Compound & Space group & Case & Method & Result & experiment \\
\hline
RbCl (rubidium chloride) & Pm$\bar{3}$m & - & DFT-PBEsol & lattice constant a 3.888 Å; density 3.417 g/cm³; mean distance to the nearest neighbour 3.367 Å; mean distance from Rb to its 8 nearest neighbours 3.367 Å & RbCl (phase not stated): density 2800 kg/m³ (cubic) \\
Ga$_{2}$AlN$_{3}$ (gallium aluminum nitride) & Cm & $\mathrm{Mg_{Al}}$ (site 2 of 2), with 16.7% magnesium & DFT-PBEsol & lattice constant a 11.64 Å; lattice constant b 3.174 Å; lattice constant c 7.523 Å; mean distance from the doped site to its 4 nearest neighbours 2.044 Å; change in volume per atom 1.113 % & - \\
Si$_{4}$C$_{3}$Ge & Pmm2 & - & DFT-r2SCAN & lattice constant a 3.120 Å; lattice constant b 6.750 Å; lattice constant c 4.673 Å & - \\
CdI2-type SnSe$_{2}$ & - & with -1% equibiaxial strain applied parallel to (0001) & rev-vdW-DF2 & lattice constant a 3.803 Å; lattice constant c 6.158 Å & unstrained SnSe2 (CdI2 type (C6), P-3m1): a = 3.799 Å \\
8H-ZnS & P63mc & Br substituting for S (site 4 of 4), 1 in 24 & DFT-PBEsol & lattice constant a 3.813 Å; lattice constant c 24.98 Å; mean distance from the doped site to its 4 nearest neighbours 2.624 Å; change in volume per atom 2.326 % & - \\
GaAlO$_{3}$ (gallium aluminum oxide) & R3c & - & DFT-PBE & lattice constant a 4.939 Å; lattice constant c 13.35 Å; density 5.112 g/cm³; mean distance to the nearest neighbour 1.902 Å; mean distance from Al to its 6 nearest neighbours 1.943 Å & - \\
Ga$_{5}$AlN$_{6}$ (gallium aluminum nitride) & P3m1 & $\mathrm{O_{N}}$ (site 6 of 6), 1/18 substitution & DFT-PBE & lattice constant a 3.215 Å; lattice constant c 15.73 Å; mean distance from the doped site to its 4 nearest neighbours 2.049 Å; change in volume per atom 1.403 % & - \\
SnGe$_{3}$Si$_{8}$ & P3m1 & - & DFT-PBE & lattice constant a 3.986 Å; lattice constant c 19.58 Å & - \\
CdF$_{2}$ (cadmium fluoride) & I4/mmm & with -1.2% equibiaxial strain applied parallel to (001) & DFT-PBEsol & lattice constant a 3.761 Å & - \\
Al$_{4}$P$_{2}$S$_{3}$ & - & (11$\bar{2}$0) slab, roughly 8 angstroms thick, using the ordered phase's crystallographic axes & DFT-PBE & lattice constant a 3.485 Å; lattice constant b 13.06 Å; mean distance to the nearest neighbour 2.285 Å; height between the outermost atoms 8.689 Å & - \\
SnGe$_{2}$SeTe$_{2}$ & P3m1 & $\mathrm{Sb_{Te}}$ (3-fold site), 1/8 substitution & DFT-PBE & lattice constant a 4.196 Å; lattice constant c 11.07 Å; mean distance from the doped site to its 3 nearest neighbours 2.790 Å; change in volume per atom -1.079 % & - \\
cubic perovskite BaZrO$_{3}$ & - & $\mathrm{Bi_{Zr}}$, 1/8 substitution & DFT-PBEsol & lattice constant a 4.209 Å; mean distance from the doped site to its 6 nearest neighbours 2.195 Å; change in volume per atom 1.362 % & - \\
Au5CuSn6 & C2/m & - & DFT-PBEsol & lattice constant a 13.15 Å; lattice constant b 4.314 Å; lattice constant c 9.205 Å & - \\
Sn$_{2}$GeSiO$_{8}$ & P2 & - & DFT-r2SCAN & lattice constant a 4.506 Å; lattice constant b 5.448 Å; lattice constant c 4.907 Å & - \\
Fe-Co-Ni compound Fe$_{2}$CoNi & Pmmm & - & DFT-PBE & lattice constant a 2.527 Å; lattice constant b 3.508 Å; lattice constant c 5.108 Å; density 8.408 g/cm³; mean distance to the nearest neighbour 2.509 Å; shortest distance between two atoms 2.507 Å & - \\
Ge$_{3}$Si$_{3}$N$_{8}$ & R$\bar{3}$m & $\mathrm{Al_{Ge}}$, 1/6 substitution & DFT-PBE & lattice constant a 5.676 Å; lattice constant c 13.99 Å; mean distance from the doped site to its 6 nearest neighbours 1.990 Å; change in volume per atom -0.464 % & - \\